CaLa3Zn3 [Cmmm]
functional: r2SCAN
mean Bader charge (Ca): 1.25 e
mean Bader charge (La): 0.89 e
mean Bader charge (Zn): -1.31 e

monoclinic H$_{6}$N$_{3}$OP [P2$_{1}$/c]
functional: r²SCAN+rVV10
mean Bader charge (P): 3.72 e
mean Bader charge (O): -1.55 e
mean Bader charge (N): -1.65 e
mean Bader charge (H): 0.46 e

tetragonal AlGa$_{2}$Sc$_{5}$ [I4/mcm]
functional: r2SCAN
mean Bader charge (Sc): 1.34 e
mean Bader charge (Ga): -2.03 e
mean Bader charge (Al): -2.59 e

orthorhombic ordered Y$_{2}$Se$_{0.5}$S$_{2.5}$ [Immm]
functional: r²SCAN+rVV10
mean Bader charge (Y): 2.03 e
mean Bader charge (Se): -1.34 e
mean Bader charge (S): -1.36 e

trigonal CGa$_{6}$Nb$_{10}$ [P$\bar{3}$1m]
functional: r2SCAN
mean Bader charge (Nb): 0.82 e
mean Bader charge (Ga): -1.06 e
mean Bader charge (C): -1.88 e

monoclinic As$_{4}$Ca$_{3}$Cu$_{3}$O$_{16}$ [C2]
functional: r²SCAN+U
mean Bader charge (Ca): 1.67 e
mean Bader charge (Cu): 1.28 e
mean Bader charge (As): 2.82 e
mean Bader charge (O): -1.26 e

Lu7Pd2Te2 [Imm2]
functional: r2SCAN
mean Bader charge (Lu): 1.24 e
mean Bader charge (Pd): -2.71 e
mean Bader charge (Te): -1.64 e

orthorhombic La$_{3}$Mg$_{3}$Sc$_{2}$ [Immm]
functional: r2SCAN
mean Bader charge (La): 0.49 e
mean Bader charge (Sc): 0.16 e
mean Bader charge (Mg): -0.60 e

orthorhombic CuPtZr$_{2}$ [Amm2]
functional: r2SCAN
mean Bader charge (Zr): 1.60 e
mean Bader charge (Pt): -2.03 e
mean Bader charge (Cu): -1.16 e

monoclinic Ta$_{2}$Te$_{3}$ [C2/m]
functional: r²SCAN+rVV10
mean Bader charge (Ta): 0.98 e
mean Bader charge (Te): -0.65 e

monoclinic CsKS$_{3}$Sn [C2/m]
functional: r²SCAN+rVV10
mean Bader charge (Cs): 0.82 e
mean Bader charge (K): 0.84 e
mean Bader charge (Sn): 1.55 e
mean Bader charge (S): -1.07 e

tetragonal NbSTa [P4/nmm]
functional: r2SCAN
mean Bader charge (Ta): 0.26 e
mean Bader charge (Nb): 0.89 e
mean Bader charge (S): -1.15 e